Computed values

- w-Zn0.583Mg0.417O with a 180° domain wall on (10-10), IDB* boundary (zigzag), random-alloy model with 216 sites, one configuration only: HSE06 on r²SCAN+rVV10 geometries (remark: not checked against measurements) domain-wall energy 127 mJ/m², mean energy barrier for one-step propagation of a planar domain wall 205 mJ/m²
- dual cation-doped m-ZrO2 (P21/c) with La on 12.5% and Ce on 6.25% of cation sites and charge-compensating vacancies on 3.12% of O sites, zero external stress, random alloy modelled by one Zr26La4Ce2O62 SQS: LDA (remark: not checked against measurements; the polar phase is strongly distorted) energy relative to the polar orthorhombic Pca2_1 phase 47.2 meV per formula unit
- Ti-site-substituted CaTiO3 in the perovskite structure (2 Hf per 8 f.u.), one special quasirandom structure, stress-free, space group P21: r²SCAN+rVV10 (remark: not checked against measurements) effective coordination number (ECN) of hafnium 6, largest deviation of Hf from its ideal lattice site 0.01 Å, average bond length dav of Ti 1.956 Å, minimum bond length around Ti 1.868 Å, effective coordination number (ECN) of titanium 5.8, largest deviation of Ti from its ideal lattice site 0.09 Å
- Ge dangling bond (backed by three O) with P in place of the Ge near the interface of nitrided GeO2 on Ge(001), in the amorphous GeO2, 5.1 Å away from interface 1: HISS (remark: one site in one model; not checked against measurements) passivation reaction energy (negative if exothermic) exchanging atoms with black P and Ge (Fermi level at mid-gap of Ge) -1.86 eV
- gaseous GaI: PBE0-D3(BJ) permanent dipole moment 2.66 D, energy of the highest-lying occupied molecular orbital -7.06 eV, calculated HOMO–LUMO gap 5.15 eV, ZPE correction to the electronic energy 1.3 kJ mol⁻¹, molar entropy under standard conditions of pressure, 298 K 260 J/(mol K), harmonic IR peak position of the most intense band 212 cm^-1
- SiCl3F adsorbed on Si-terminated NiSi2(111): r²SCAN+rVV10//rev-vdW-DF2 (remark: the same calculation in rev-vdW-DF2 missed its lab check) adsorbate binding energy (negative = attractive) -0.41 eV, reaction energy of formation from gaseous HF, SiH4, HCl and H2 -4.27 eV
- AlN(0001) surface terminated by NH2 on three quarters of the top Al and by NH3 on the remaining quarter, tricarbonyl(trimethylenemethane)ruthenium adsorbed, lateral cell area: 1.00 nm²: optB88-vdW//r²SCAN+rVV10 (remark: not checked against measurements; the polar slab has an unscreened field) adsorption energy for molecular (undissociated) adsorption, negative if favorable -0.63 eV
- AlCl3 adsorbed on hydroxylated α-Al2O3(0001), with 15.3 bridging OH per nm², coverage 0.73 per nm², intact: r²SCAN+rVV10 (remark: not checked against measurements; counts from the monomer, though the vapour can be largely dimers) electronic adsorption energy ΔE_ads, exothermic negative -2.57 eV
- hydrogen-terminated silicon (100)-(2×1) with one hydrogen atom at each end of every dimer, band of the antisymmetric deformation of CH3 bonded to Si (6 modes per cell) at the reacting site after the step Si-H* + SiMe3Cl → Si-SiMe3* + HCl, lateral cell size 1.2 nm²: PBEsol (remark: not checked against measurements; the product may have lower forms) IR intensity per cell with the field normal to the surface 5.4 km/mol
- amorphous indium gallium zinc oxide with an atomic ratio of In:Ga:Zn = 4:1:1, O atom (bonded to 3 In; 2.56 Å from the defect) at interstitial H (charge +1; as a hydroxyl; nearest metals In at 2.7 Å, In at 2.7 Å, In at 2.8 Å, In at 3.0 Å and In at 3.1 Å): r²SCAN (remark: not checked against measurements; a learned potential made the glass; the structure isn't a minimum in HSE06; includes a lasting rearrangement of the glass; without the cell's charged background, about 0.2 eV higher per unit of positive charge; with the core hole its sign may differ) initial-state O 1s binding energy relative to the average for oxygen in the defect-free film -0.53 eV, defect-induced initial-state shift in the O 1s binding energy of the same atom -0.07 eV
- reaction Ru(CH3C(O)CHC(CH2)O)(acac)2* → Ru(acac)2* + CH3C(O)CHC(CH2)O* on Ru(0001) precovered with 15.7 Si per nm², 1.59 nm² cell, acac: acetylacetonate: RPBE//rev-vdW-DF2 (remark: the search may have missed a lower arrangement of the layer) forward activation barrier from the adsorbed reactant 0.31 eV, transition-state energy relative to the separately adsorbed products 3.45 eV
- melt-quenched amorphous InGaZnO4 (quench rate 3 K/ps), In atom (bonded to 6 O; 2.56 Å from the defect) at interstitial H (charge -1; as a hydroxyl; nearest metals Zn at 2.2 Å, In at 2.6 Å, Ga at 2.6 Å, In at 2.7 Å and In at 2.8 Å): HSE06 on r²SCAN geometries (remark: such values missed their lab check, which had only other elements; a learned potential made the glass; metals trap two of the electrons, and in HSE06 such forms are almost never as stable as charge +1; includes a lasting rearrangement of the glass) ¹¹⁵In NMR quadrupolar coupling parameter C_Q 64 MHz
- the Σ17 (530)[001] symmetric tilt grain boundary in rock-salt MgO: r²SCAN (remark: not checked against measurements) Griffith work of fracture of the perfect crystal on the boundary planes 3.98 J/m^2
- zinc-blende SiGe [F-43m], N on Si's site, an ordered alloy, net spin 0 μB at charge +1 and 1 μB at charge 0: HSE06 (remark: from an extrapolated curve; such barriers missed their lab check, and real ones can be far lower) classical electron trapping barrier from configuration-coordinate potential energy curves, defect charge +1 before capture 2.02 eV
- N_2O≡Si dangling bond near the Si(001)/Si4O5N2 interface, 1.9 Å into the amorphous Si4O5N2 from interface 1, total charge 0, reaction: Si-H + NH3 → Si-NH2 + H2: HSE06 (remark: one path at one site in one model; an end point may not be fully relaxed; not checked against measurements) E_final − [E(isolated neutral passivated site) + E(NH3, gas)] -0.14 eV
- gas-phase DEA pathway of GaCl2(NC4H8) with GaCl2⁻ as the ionic fragment and NC4H8 as the neutral fragment, ligand: pyrrolidino: B2GP-PLYP-D3(BJ)//ωB97X-D3(BJ) (remark: not checked against measurements) minimum energy thermochemically required for the reaction at 0 K 0.17 eV